crystal; system; method; remark; preferred charge state in the p-type limit (Fermi level at the Al₀.₂₅Ga₀.₇₅N VBM) [e]; thermodynamically stable charge state at E_F = E_CBM in Al₀.₂₅Ga₀.₇₅N [e]
N vacancy with 2 F atoms added near the interface between Si₃N₄ and the polar faces of Al₀.₂₅Ga₀.₇₅N; 1.4 Å deep in Al₀.₂₅Ga₀.₇₅N, measured from interface 1, its cation face (0001) adjoining Si₃N₄; TASK; "one site in one model; shallow levels aren't counted"; 1; -1
an O vacancy with added N near the interface of Al2O3 on Al0.25Ga0.75N(0001); 0.8 Å into the amorphous Al2O3 from interface 1, the Ga face, (0001), of Al0.25Ga0.75N against Al2O3; HISS; "one site in one model; shallow levels aren't counted"; 3; -1
interstitial H near the interface of SiO2 on the polar faces of Al0.25Ga0.75N; 1.5 Å into the amorphous SiO2 from interface 1, the metal face, (0001), of Al0.25Ga0.75N against SiO2, bonded to 1 O at charge +1, bonded to 1 Ga at charge -1; HISS; "one site in one model; shallow levels aren't counted"; 1; -1